DFT results

formula & space group & system & functional & remark & result \\
\hline
Pb$_{2}$TiSnO$_{6}$ & Pmm2 & - & PBE & - & harmonic mean of the directional hole effective masses 0.546 m_e \\
ordered In$_{1.5}$Ga$_{0.5}$O$_{3}$ & R3 & +4.5% shear strain between [11-20] and [0001] & LDA & doubtful & harmonic mean of the directional hole effective masses 1.573 m_e \\
ordered Mg$_{0.25}$Cd$_{0.25}$Hg$_{0.5}$Te & Pmm2 & - & PBE & doubtful: the gap is so narrow that the bands may be inverted & harmonic mean of the directional hole effective masses 0.082 m_e \\
Rb$_{2}$CO$_{3}$ (rubidium carbonate) & P6$_{3}$/mcm & - & PBEsol & - & harmonic mean of the directional hole effective masses 2.684 m_e \\
Pb$_{3}$Ti$_{2}$O$_{7}$ & I4/mmm & on the lattice of Pb3Zr2O7 & LAK & doubtful & harmonic mean of the directional hole effective masses 2.493 m_e \\
ordered HfSn$_{0.5}$Si$_{0.5}$O$_{4}$ & I$\bar{4}$m2 & -1% biaxial strain in the (100) plane & PBE & doubtful & harmonic mean of the directional hole effective masses 3.836 m_e \\
SiGeO4 & P21/c & +2.25% biaxial strain in the (001) plane & mBJ & - & harmonic mean of the directional hole effective masses 1.605 m_e \\
Ga2AlN3 & Cc & -3% biaxial strain in the (001) plane & PBE & - & harmonic mean of the directional hole effective masses 0.503 m_e; E$_{strained}$ − E$_{unstrained}$ 29.56 meV atom⁻¹; mean in-plane stress σ$_{∥}$ (positive = tensile) -14.43 GPa \\
NaCuO & I4/mmm & - & PBEsol+U & - & harmonic mean of the directional hole effective masses 2.495 m_e \\
YNbO$_{4}$ (yttrium niobate) & Pmn2$_{1}$ & - & PBE+rVV10L & doubtful & harmonic mean of the directional hole effective masses 3.247 m_e \\
Ga7AlP3As5 & Cm & - & PBE & - & harmonic mean of the directional hole effective masses 0.119 m_e \\
SnSi4C5 & R3m & - & PBEsol & - & harmonic mean of the directional hole effective masses 0.607 m_e \\
Ga3AlO6 & R3 & on the lattice of In3AlO6 & PBE & doubtful & harmonic mean of the directional hole effective masses 2.276 m_e \\
K2AuAs & Cmcm & +2% biaxial strain in the (001) plane, other dimensions held & PBEsol & - & harmonic mean of the directional hole effective masses 1.328 m_e; E$_{strained}$ − E$_{unstrained}$ 3.938 meV atom⁻¹; mean in-plane stress σ$_{∥}$ (positive = tensile) 1.071 GPa \\
ordered CaBr$_{1.5}$Cl$_{0.5}$ & Pm & -1.2% uniaxial strain along [001] & PBEsol & doubtful & harmonic mean of the directional hole effective masses 1.285 m_e \\
ordered Hf$_{0.25}$Zr$_{0.75}$O$_{2}$ & Pmm2 & -2.4% uniaxial strain along [010] & RPBE & - & harmonic mean of the directional hole effective masses 1.186 m_e \\